[optB88-vdW//r2SCAN+rVV10] a-Si3N4 slab terminated by NH2 (4.3 nm⁻²) and NH (4.3 nm⁻²), reaction N-H* + SiMe3(NMe2) → N-SiMe3* + HNMe2 (SiMe3(NMe2) = (dimethylamino)trimethylsilane), slab cell with a surface area of 1.16 nm² (remark: r2SCAN+rVV10 missed its lab check on barriers; its edge-sharing tetrahedra may be unusually reactive; one patch of a glass that a learned potential made; the slab has a lower form): surface reaction barrier starting from the adsorbed state = 1.37 eV, ETS relative to the separated reactants = 0.52 eV
[RPBE//r2SCAN+rVV10] HfF4 surface with (100) orientation, ligand transfer F* + AlCl(CH3)2 → Cl* + AlF(CH3)2, which hands Cl to a top Hf atom (originally bonded to 6 F), A = 1.52 nm² per surface cell (remark: not checked against measurements): reactant adsorption energy before reaction (negative means binding) = -0.30 eV, overall reaction energy, separated reactants to separated products = 0.15 eV, energy of reaction from the isolated reactants to the adsorbed products, without desorption = -0.31 eV, ΔE_des of the gaseous product = 0.46 eV
[harmonic transition-state theory on r2SCAN+rVV10//rev-vdW-DF2] the reaction RuH(PF3)3* → RuH(PF3)2* + PF3* on Al-terminated RuAl(100) (remark: the same calculation in rev-vdW-DF2 missed its lab check on barriers; an adsorbate has partly split; only an estimate, as no saddle converged): common logarithm of the rate constant of the back reaction in s⁻¹ per site, at 300 °C and unit coverages = 0.9
[transition-state theory on rev-vdW-DF2//r2SCAN+rVV10] bare (0001) face of ruthenium, reaction Ti(NMe2)4 → Ti(NMe2)3* + NMe2* (Ti(NMe2)4 = tetrakis(dimethylamido)titanium), cell footprint 1.01 nm², gas pressure set to 10 Pa (remark: this method missed its lab check on sticking probabilities; crowded by its periodic images; with estimated vibrations): log10(k/s⁻¹) from the adsorbed state at 250 °C = 6.7
[HSE] Cu2Mo3Se4 [P-1], r2SCAN structure, axes a < b < c: average carrier speed at the Fermi level = 2.27 ×10⁵ m/s
[harmonic transition-state theory on r2SCAN+rVV10//rev-vdW-DF2] the reaction Zn(C2H5)2* + MoO2F2* → Zn(C2H5)2F* + MoO2F* on Mo(110) (remark: the same calculation in rev-vdW-DF2 missed its lab check on barriers; a lower path, on which other bonds change too, may exist; only an estimate, as no saddle converged): log10 of the forward rate constant in site⁻¹ s⁻¹ at 200 °C and unit coverages = 6.8, log10 of the forward rate constant in site⁻¹ s⁻¹ at 300 °C and unit coverages = 8.0, log10 of the forward rate constant in site⁻¹ s⁻¹ at 400 °C and unit coverages = 8.9
[RPBE] Σ9 (111)/(-1-15)[1-10] asymmetric tilt grain boundary in bcc Nb (remark: the same calculation in r2SCAN missed its lab check; may depend on the cell's size): interfacial energy of the grain boundary = 1.246 J/m²
[r2SCAN+rVV10] hydroxylated (0001) surface of α-quartz SiO2 with 9.7 geminal Si-OH groups per nm², etch step (*O)SiCl3 + HCl(g) + H2O(g) → *OH + H2O(g) + SiCl4(g) (HCl breaking the last Si-O back bond, with H2O as the proton's relay; once the site has reacted with 1 HCl), 1.44 nm² slab model: highest occupied orbital energy of the initial slab on the absolute vacuum scale = -8.04 eV, vacuum-referenced lowest unoccupied eigenvalue of the slab prior to the step = -1.72 eV, slab HOMO energy vs. vacuum after reaction, with any gas-phase product removed = -8.14 eV, lowest unoccupied eigenvalue of the reacted slab, referenced to the vacuum level, with no gas-phase products present = -1.89 eV
[PBEsol on rescaled r2SCAN geometries] tungsten carbide (WC) [P-6m2, hexagonal], bound O–vacancy pair, with the vacancy on the W site, (remark: not checked against measurements): log10 of the vacancy concentration per host atom required to trap 50% of the O at 100 °C = -61.9, log10 of the vacancy concentration per host atom required to trap 50% of the O at 400 °C = -35.0, log10 of the vacancy concentration per host atom required to trap 50% of the O at 800 °C = -22.5
[r²SCAN] amorphous indium gallium zinc oxide with an atomic ratio of In:Ga:Zn = 1:2:1, In atom (bonded to 5 O; 3.91 Å from the defect) at an O vacancy (charge 0; the missing O was bonded to 3 Ga; nearest metals Ga at 1.6 Å, Ga at 1.8 Å, Ga at 2.4 Å, Zn at 2.7 Å and Ga at 3.5 Å) (remark: not checked against measurements; a learned potential made the glass; with the core hole its sign may differ): In 1s XPS binding energy shift (initial-state approximation) referenced to the mean of all In sites in the defect-free film = 0.28 eV, initial-state In 1s core-level binding energy shift relative to the same atom in the defect-free structure = 0.13 eV
[PBE0-D3(BJ)//ωB97X-D3(BJ)] the reactant complex of the gas-phase protolysis Al(CH3)2Cl + (CH3)2NNH2 → Al(CH3N(CH3)NH)(CH3)2 + HCl, singlet (remark: not checked against measurements): enthalpy relative to the separated reactants at 298 K = -129.7 kJ mol⁻¹
[DD-PBE0 on HSE06 geometries] silicon (Si), Ti interstitial defect, charge +2, spin 1, about C3v symmetry, nucleus: Si with 4 Si at 2.34 to 2.36 Å, 4.82 Å from the atom with the most spin, mean of 3 alike (remark: the isotropic part lacks core polarization): isotropic hyperfine interaction with the ²⁹Si nucleus = -11.4 MHz, silicon-29 dipolar hyperfine coupling constant (A∥ − A_iso)/2 = -0.72 MHz
[HSE06 on r2SCAN geometries] amorphous In-Ga-Zn oxide (In:Ga:Zn = 4:1:1), In atom (with a share of the trapped electrons; neighbours O at 2.21, 2.28, 2.32, 2.33 and 2.36 Å; nearest metal Ga at 3.23 Å; 1.97 Å from the defect) at an O vacancy (charge 0; the missing O was bonded to 3 In and 1 Zn; nearest metals In at 1.9 Å, In at 2.0 Å, In at 2.4 Å, Zn at 2.7 Å and Ga at 3.6 Å) (remark: such values missed their lab check, which had only other elements; a learned potential made the glass; it may ionize in a larger cell; the sign means little, as η is near 1): ¹¹⁵In NMR quadrupolar coupling parameter C_Q = 116 MHz, asymmetry parameter of the nuclear quadrupole interaction = 0.89
[LAK on r2SCAN geometries] crystalline Si3Ge (P-4m2) with 2.5×10²⁰ cm⁻³ of Bi impurities at 0.694% Si-site occupancy, ordered alloy, periodic array of neutral dopants, site beside 2 Si and 2 Ge, at the undoped r2SCAN lattice, site symmetry mm2, no spin-orbit coupling (remark: the same calculation in HSE06 missed its lab check; another form is close in energy, and other methods may prefer it): calculated ΔEg on doping (host-like band edges) = -0.011 eV
[HSE06 ΔSCF on r2SCAN+rVV10 geometries] bare, unpassivated (0001) surface of the α polymorph of Al2O3, C atom (in CH3; bonded to 3 H, and to Al of the surface; one of 2 alike) of reacted AlMe3 (split into CH3Al (on O) and 2 × CH3 (on Al)), areal coverage of 0.73 per square nanometer (remark: not checked against measurements; other products may be lower): C 1s core-level shift (CLS) referenced to C coordinated by 3 H and Al in the free AlMe3 molecule = -1.83 eV
[PW6B95-D3(BJ)//ωB97X-D3(BJ)] metathesis reaction TiCl4(g) + SiH3N(CH3)2(g) → Ti(N(CH3)2)Cl3(g) + SiH3Cl(g) (remark: not checked against measurements): ΔH_rxn at 298 K = -13.5 kJ mol⁻¹
[HSE06 on r2SCAN geometries] a-InGaZnO4, O atom (neighbours Ga at 1.90 Å (which has 5 O), In at 2.09 Å (6 O), In at 2.10 Å (5 O); 2.55 Å from the defect) at an O vacancy (charge +2; the missing O was bonded to 2 In and 1 Zn; nearest metals Zn at 2.1 Å, In at 2.2 Å, In at 2.4 Å, Ga at 3.1 Å and Ga at 3.4 Å) (remark: such values missed their lab check; a learned potential made the glass): ¹⁷O quadrupole coupling C_Q (eQV_zz/h) = 4.58 MHz, asymmetry parameter of the nuclear quadrupole interaction = 0.82
[LAK on r2SCAN geometries] monoclinic β-Ga2O3 (C2/m) with 2.78% of the O atoms replaced by Cl (1.6×10²¹ cm⁻³), periodic supercell, dopant charge state q = 0, site next to 3 Ga (1 on tetrahedral sites), undoped r2SCAN cell parameters, site point group m, SOC not included (remark: not checked against measurements): electron–dopant scattering potential (rms matrix element × cell volume) for states 0.67 Å⁻¹ apart and 1.21 eV from the band edge = 27 eV Å³
[ωB97M-V//ωB97X-D3(BJ)] gas-phase dissociation ZnEt2(py)⁺ → ZnEt2⁺ + pyridine, py: pyridine (remark: not checked against measurements): ΔE_diss(0 K) = 1.71 eV
[HISS] interstitial hydrogen in amorphous indium gallium zinc oxide (In:Ga:Zn = 3:1:2), 168-atom model no. 3 (remark: a learned potential made the glass; the activation energy is too high, to judge by measurements; corrected for the glass's own relaxation): long-range migration enthalpy Em from the ground-state site, q = +1 = 1.52 eV
[RPBE + transition-state theory with r2SCAN vibrations] the Al adatom on Al-terminated C15 Al2Lu(111), ideal cut, lowest-energy termination (remark: the same calculation in r2SCAN missed its lab check on pure metals' adatoms): log₁₀(Dd / cm² s⁻¹) at 300 °C = -7.3, log10 of the mass-transfer surface diffusivity δs·Ds in cm^3/s at 100 °C, stoichiometric composition = -29.9, log10 of the mass-transfer surface diffusivity δs·Ds in cm^3/s at 300 °C, stoichiometric composition = -22.8, log10 of the mass-transfer surface diffusivity δs·Ds in cm^3/s at 400 °C, stoichiometric composition = -20.8
[r2SCAN+rVV10] unsupported (001) nanosheet comprising 4 cationic layers of m-ZrO2 (P21/c), H2O uptake: 2 per 27 Å² per face (remark: not checked against measurements): ECN of cation layer 1 from each surface, averaged over the two sides = 6.6, ECN of cation layer 2 from each surface, averaged over the two sides = 6.7
[transition-state theory with Eckart tunneling on r2SCAN-D4//ωB97X-D3(BJ)] reaction of Ga(C2H5)3 with HCOOH to form Ga(C2H5)2(HCOO) and C2H6 in the gas phase (remark: the same calculation in ωB97M-V missed its lab check on rates; overstated, as the saddle lies below the reactants): log10 rate constant (cm3 molecule-1 s-1, 100 °C, high-P limit) = -9.5, log10 rate constant (cm3 molecule-1 s-1, 200 °C, high-P limit) = -10.1, log10 rate constant (cm3 molecule-1 s-1, 300 °C, high-P limit) = -10.8, log10 rate constant (cm3 molecule-1 s-1, 400 °C, high-P limit) = -11.4
[TASK] an N vacancy near the interface of Si3N4 on the polar faces of Al0.25Ga0.75N, 3.7 Å into the amorphous Si3N4 from interface 2, the N face, (000-1), of Al0.25Ga0.75N against Si3N4, at a site bonded to 3 Si (remark: one site in one model; shallow levels aren't counted; includes a wider rearrangement of the stack; the defect moves or rebonds away from this site): stable charge state at the VBM of Al0.25Ga0.75N = 3 e, stable charge state for the Fermi level at the Al0.25Ga0.75N conduction band minimum = -1 e
[LAK on r2SCAN geometries] amorphous In-Ga-Zn oxide (In:Ga:Zn = 1:1:2), O atom (bonded to 1 Ga and 2 Zn at 1.83 to 1.98 Å), defect-free, quenched sample 2 (remark: such values missed their lab check; a learned potential made the glass): ¹⁷O quadrupole coupling C_Q (eQV_zz/h) = 3.83 MHz
[HSE] rutile (titanium dioxide), O-site vacancy paired with Al at the Ti position, charge +2, spin 1/2, about C1 symmetry, nucleus: Ti with 6 O at 1.86 to 2.08 Å, 4.31 Å from the atom with the most spin: ⁴⁷Ti principal hyperfine coupling constant (smallest in magnitude) = -1.02 MHz, ⁴⁷Ti principal hyperfine coupling constant (intermediate in magnitude) = -1.07 MHz, largest-magnitude principal value of the ⁴⁷Ti hyperfine tensor = -1.72 MHz, core-polarization contribution to the ⁴⁷Ti isotropic hyperfine coupling = 0.05 MHz
[r²SCAN] titanium disilicide (TiSi2) [Fddd, orthorhombic], C54 cell with b < a < c, [001] tension with full relaxation of lateral and shear stresses (remark: past the first instability in r2SCAN): transverse strain ε⊥ orthogonal to [100] and the load under an applied tensile strain of 10% = -1.9 %, transverse strain ε⊥ orthogonal to [100] and the load under an applied tensile strain of 12.5% = -2.3 %, transverse strain ε⊥ orthogonal to [100] and the load under an applied tensile strain of 15% = -2.8 %, transverse strain ε⊥ orthogonal to [100] and the load under an applied tensile strain of 17.5% = -3.1 %, transverse strain ε⊥ orthogonal to [100] and the load under an applied tensile strain of 20% = -3.2 %, transverse strain ε⊥ orthogonal to [100] and the load under an applied tensile strain of 22.5% = -3.3 %
[r2SCAN ΔSCF] a-InGaO (In:Ga = 1:1), Ga atom (with a share of the trapped electrons; neighbours O at 1.84, 1.94 and 2.07 Å; nearest metal Ga at 2.45 Å; 1.44 Å from the defect) at an O vacancy (charge 0; the missing O was bonded to 1 In and 2 Ga; nearest metals Ga at 1.4 Å, Ga at 1.6 Å, In at 2.6 Å, In at 3.8 Å and In at 3.9 Å) (remark: not checked against measurements; a learned potential made the glass): Ga 2p BE shift vs. mean Ga BE of the defect-free film = -0.13 eV
[B3LYP-D4/C-PCM] reaction intermediate for Si–O bond cleavage by F⁻ in Si(OH)3-OSi(OH)3 (SiO2 cluster model) in aqueous solution, no further explicit waters, etchant at 1 mol/L, associative path; at this point: adduct: d(Si–O) for the bond to the leaving group = 1.753 Å, new Si–F bond length = 1.744 Å, angle θ between the newly formed bond and the bond to the leaving group (LG) = 179 deg
[HSE] gallium nitride (GaN), Ti at the Ga position, overall spin moment 0 μB when the defect charge is +1, 1 μB when it is 0 (remark: such barriers missed their lab check, and real ones can be far lower): classical barrier to electron trapping by the defect in charge state +1, from configuration-coordinate curves = 0.07 eV, Eb (Marcus), electron capture, q = +1 = 0.07 eV, classical thermal barrier for hole capture from the 1D configuration-coordinate model, starting charge state 0 = 1.91 eV, Marcus-theory energy barrier to hole capture, initial charge 0 = 1.79 eV
[rev-vdW-DF2 with HSE06 band edges] ferroelectric LiNbO3 [R3c], Cl on O's site, with the pure elements as reservoirs (remark: not converged with the cell's size; not checked against measurements): midgap formation energy = 1.80 eV, ground-state defect charge for EF − EV = Eg/2 = 1 e
[r2SCAN+rVV10] polar orthorhombic (Pca21) ZrO2 with Sc on 6.25% of the cation sites and compensating vacancies on 1.56% of the O sites, (001) film at -2% biaxial strain, one quasi-random Zr30Sc2O63 cell (remark: not checked against measurements): direction-averaged clamped-strain static permittivity = 23.5, ε⊥ (static, normal to the film plane, fixed strain) = 26.9, mean optical dielectric constant = 5.01, low-frequency dielectric constant along [100], the long axis, at constant strain = 19.8, b-axis static k value at fixed strain = 23.7, ε33^S (static, polar axis c) = 26.9